MgZr3N in Pmmm, neutral Zr vacancy (site 2 of 2), 30-atom cell, from the pure elements by DFT (PBEsol) → E_form 2.88 eV
HfZrTa2Te8 in P-3m1, neutral Te interstitial, 36-atom cell, from the pure elements by HSE06+D3(BJ) (remark: doubtful: it includes the strain energy of another functional's geometry) → E_form 0.61 eV
InNbO4 in Pnc2, neutral Nb interstitial, 24-atom cell, from the pure elements by DFT-LDA (remark: doubtful: it includes the strain energy of another functional's geometry) → E_form 1.82 eV
Ga9Co2Ba in P6/mmm, neutral xenon interstitial, 24-atom cell, from the pure elements by r2SCAN meta-GGA → E_form 8.43 eV
Ag2Cu3Al8 in Cmmm, neutral Ag-on-Cu antisite (14-fold site), 26-atom cell, from the pure elements by DFT-LDA (remark: doubtful: it includes the strain energy of another functional's geometry) → E_form 0.50 eV
Pt4Ru in I4/m, neutral platinum-site vacancy, 30-atom cell, Pt-rich by r2SCAN meta-GGA → E_form 0.99 eV
In5P3Sb2 in C2, neutral indium-site vacancy (site 2 of 3), 30-atom cell, from the pure elements by PET-MAD-S 1.6 (machine-learned potential) → E_form 3.23 eV
InFe4Ti in F-43m, neutral titanium-site vacancy, 24-atom cell, from the pure elements by PET-OMat-S (machine-learned potential) → E_form 3.44 eV
SnGaBiTe in R3m, neutral gallium on the bismuth site, 28-atom cell, from the pure elements by vdW-DF-cx (remark: doubtful: it includes the strain energy of another functional's geometry) → E_form 0.58 eV
Pb3Zr5Sb in P63/mcm, neutral lead on the zirconium site (8-fold site), 36-atom cell, from the pure elements by r2SCAN meta-GGA → E_form 2.46 eV
GaNi2Ti in P4/mmm, neutral nickel on the titanium site, 32-atom cell, from the pure elements by vdW-DF2 (remark: doubtful: it includes the strain energy of another functional's geometry) → E_form -0.03 eV
Sn4GeSi9 in Cm, neutral tin-site vacancy (site 1 of 4), 42-atom cell, from the pure elements by DFT-LDA (remark: doubtful: it includes the strain energy of another functional's geometry) → E_form -0.14 eV
NbLi5O5 in C2/c, neutral lithium on the niobium site, 44-atom cell, from the pure elements by HSE06 hybrid DFT → E_form 12.80 eV
AgAu2Mg2 in P4/mbm, neutral gold on the magnesium site, 30-atom cell, from the pure elements by PET-OMat-S (machine-learned potential) → E_form 1.00 eV
Ba5Ge2Bi in I4/mcm, neutral Ba vacancy (8-fold site), 32-atom cell, from the pure elements by HSE06 hybrid DFT (remark: doubtful: it includes the strain energy of another functional's geometry) → E_form 1.23 eV
YRu2GeP in I4mm, neutral Ge vacancy, 25-atom cell, from the pure elements by DFT (PBEsol) → E_form 3.93 eV
Rb2H2SeO2Cl4 in Cmc21, neutral hydrogen-site vacancy (site 1 of 2), 44-atom cell, from the pure elements by MACE-MPA-0+D3(BJ) (machine-learned potential) → E_form 2.99 eV
PtSnHfSe6 in Cm, neutral hydrogen interstitial, 27-atom cell, from the pure elements by r²SCAN+rVV10 → E_form 0.98 eV
Sn2CoMg6 in P-62m, neutral tin on the magnesium site (13-fold site), 27-atom cell, from the pure elements by r2SCAN meta-GGA (remark: doubtful: it includes the strain energy of another functional's geometry) → E_form -0.12 eV
ZnCdMgO3 in P-4m2, neutral zinc-site vacancy, 48-atom cell, from the pure elements by mBEEF (remark: doubtful: it includes the strain energy of another functional's geometry) → E_form 5.74 eV
Ni4PtCo2Fe in P4mm, neutral nickel-site vacancy (next to 4 Co, 4 Ni and 4 Pt), 32-atom cell, from the pure elements by r2SCAN meta-GGA → E_form 1.28 eV
TaMo in P4mm, neutral Ta vacancy (next to 8 Mo), 24-atom cell, Ta-rich by r2SCAN meta-GGA → E_form 4.95 eV
Mg3Hf2TaN6 in C2/m, neutral Mg vacancy (site 1 of 2), 36-atom cell, from the pure elements by r²SCAN+rVV10 (remark: doubtful: it includes the strain energy of another functional's geometry) → E_form 1.80 eV
Bi10Te3 in R-3m, neutral Bi vacancy (site 2 of 5), 52-atom cell, Bi-rich by r²SCAN+D3(BJ) → E_form 1.73 eV
SnAu2BaSb in I-4m2, neutral antimony on the tin site, 25-atom cell, from the pure elements by r²SCAN+SOC (remark: doubtful: it includes the strain energy of another functional's geometry) → E_form 0.06 eV
TiNi7 in Fm-3m, neutral Ni vacancy (next to 10 Ni and 2 Ti), 32-atom cell, Ti-rich by r2SCAN meta-GGA → E_form 1.49 eV
Rh6Ti2B in Fm-3m, neutral oxygen interstitial, 36-atom cell, from the pure elements by r2SCAN meta-GGA → E_form -0.16 eV
Al2In5As6Sb in Cm, neutral arsenic on the aluminum site (next to 4 As), 28-atom cell, from the pure elements by r2SCAN meta-GGA → E_form 2.43 eV
ferroelectric NbLiO3 in R3c, neutral lithium on the niobium site, 40-atom cell, from the pure elements by r2SCAN meta-GGA → E_form 12.45 eV
WMoSe4 in R3m, neutral Se-on-Mo antisite, 24-atom cell, from the pure elements by r²SCAN+rVV10 → E_form 5.49 eV
NiZr4Si4 in C2/m, neutral silicon-site vacancy (10-fold site), 27-atom cell, from the pure elements by r²SCAN+SOC (remark: doubtful: it includes the strain energy of another functional's geometry) → E_form 3.30 eV
InHg2CuSe4 in Cm, neutral indium-site vacancy, 32-atom cell, from the pure elements by PET-OMat-S (machine-learned potential) → E_form 2.51 eV